Simulation summary

At the DFT-HSE06 level, Pb2B2O5 (space group P-1) shows a calculated band gap E$_{g}$ of 3.89 eV.
At the r2SCAN, from the optical spectrum level, SrSb2SeF (space group I4/mmm) shows a plasma frequency ω$_{p}$ of the free electrons of 5.71 eV.
According to DFT-r2SCAN, OsSc (space group Pm$\bar{3}$m) has a mass per unit volume of 11.86 g cm⁻³, an E$_{coh}$ of 6.42 eV per atom and an electronic density of states at the Fermi level N(E$_{F}$) of 1.133 per eV per atom.
At the DFT-r2SCAN level, K2Li2SiSe4 (space group Ibam) shows a net magnetic moment μ of 0.00 μB/atom.
At the r2SCAN+rVV10 level, Ir$_{3}$Y$_{4}$Cl$_{2}$ (space group I4/mmm) shows a mass per unit volume of 8.91 g cm⁻³, an E$_{coh}$ of 6.08 eV per atom and an electronic density of states at the Fermi level N(E$_{F}$) of 0.331 per eV per atom.
At the a calculation of effective masses (r2SCAN on HSE06+D3's structure, without spin-orbit coupling) level, 4H-tin diselenide (space group P6$_{3}$mc) shows an abs(E$_{v}$↑ − E$_{v}$↓) of 0.00 eV.
At the r2SCAN, for the best-conducting or the mean polarisation level, Li2MgIn (space group F-43m) shows an energy of the lowest-lying plasmon mode for the most conducting or the mean polarization of 1.72 eV.
At the DFT-r2SCAN level, LaWN$_{3}$ (lanthanum tungsten nitride) (space group Pna2$_{1}$) (temperature: 300) shows a lattice thermal conductivity along the most conductive direction at room temperature (BTE, r2SCAN) of 5.92 W/m-K, an average lattice thermal conductivity κ$_{L}$ at room temperature without isotope scattering (Boltzmann transport equation, r2SCAN) of 5.13 W/m-K, a mean relative phonon linewidth at room temperature (r2SCAN) of 1.9 %, a r2SCAN coherence fraction κ$_{C}$/(κ$_{P}$ + κ$_{C}$) at room temperature of 10 %, a 4-phonon to total scattering rate ratio for heat-carrying modes (phonon BTE, r2SCAN, 300 K) of 5 % and a Λ$_{50}$ at room temperature (phonon BTE, r2SCAN) of 12.3 nm.